(10-11)-oriented Fe2Sb3 surface [R-3c, rhombohedral], 10.4 Å slab
functional: SCAN+rVV10
electronic density of states near the Fermi level (within about 0.2 eV): 0.612 states/eV per atom
spin polarization near the Fermi level: -20.50 %
largest single-site spin moment (m_max): 2.581 μB

HfGe2 [Cmcm, orthorhombic]
functional: BEEF-vdW
electronic density of states near the Fermi level (within about 0.2 eV): 0.293 states/eV per atom

Pd5Sn [Cmmm], (100) surface, 8.0 Å film
functional: DFT (r2SCAN)
electronic density of states near the Fermi level (within about 0.2 eV): 0.732 states/eV per atom

(010)-oriented Hf2N surface [Pnnm, orthorhombic], 13.6 Å slab
functional: hybrid DFT (HSE06)
electronic density of states near the Fermi level (within about 0.2 eV): 0.440 states/eV per atom

(110)-oriented NiIr2Ge4 surface [C2/m, monoclinic], 10.1 Å slab
functional: BEEF-vdW
electronic density of states near the Fermi level (within about 0.2 eV): 0.480 states/eV per atom

GaRhZr4 [I422, tetragonal]
functional: hybrid DFT (HSE06)
electronic density of states near the Fermi level (within about 0.2 eV): 0.591 states/eV per atom

InZn2La, (001)-oriented film, around 8 Å in thickness, indices relative to the ordered structure's axes, outermost In exchanged for Al
functional: vdW-DF2
electronic density of states near the Fermi level (within about 0.2 eV): 0.674 states/eV per atom

CuGeP2 [I-42d, tetragonal]
functional: r²SCAN+D3(BJ)
electronic density of states near the Fermi level (within about 0.2 eV): 0.482 states/eV per atom

AuSn2Sb [R-3m], (11-20) surface, 8.4 Å film
functional: DFT (LDA)
electronic density of states near the Fermi level (within about 0.2 eV): 0.447 states/eV per atom

Pt2Pd5 [C2/m], (001) surface, 18.2 Å film
functional: DFT (r2SCAN)
electronic density of states near the Fermi level (within about 0.2 eV): 1.795 states/eV per atom

AuAsTe, (010)-oriented film, around 8 Å in thickness, indices relative to the ordered structure's axes, outermost As exchanged for P
functional: DFT (LDA)
electronic density of states near the Fermi level (within about 0.2 eV): 0.367 states/eV per atom

Sc3Pt2Ga3 [P-62m], (10-10) surface, 18.3 Å film
functional: optB88-vdW
electronic density of states near the Fermi level (within about 0.2 eV): 0.593 states/eV per atom

Rb2PdPtO4 [Amm2], (010) surface, 7.3 Å film
functional: DFT (r2SCAN)
electronic density of states near the Fermi level (within about 0.2 eV): 0.734 states/eV per atom

(001)-oriented Ag4Au3 surface [C2/m, monoclinic], 12.5 Å slab
functional: hybrid DFT (HSE06)
remark: doubtful
electronic density of states near the Fermi level (within about 0.2 eV): 0.230 states/eV per atom

(100)-oriented CuPdHf surface [I4mm, tetragonal], 8.4 Å slab
functional: hybrid DFT (HSE06)
electronic density of states near the Fermi level (within about 0.2 eV): 0.541 states/eV per atom

TiZrN [C2/m, monoclinic]
functional: DFT (PBEsol)
electronic density of states near the Fermi level (within about 0.2 eV): 0.760 states/eV per atom
Hill-averaged shear modulus GH: 70.94 GPa
Hill-averaged Young's modulus: 186.6 GPa
ν_VRH: 0.316
longitudinal sound speed in the polycrystalline material: 6.601 km/s
transverse sound velocity vt of the polycrystalline aggregate: 3.427 km/s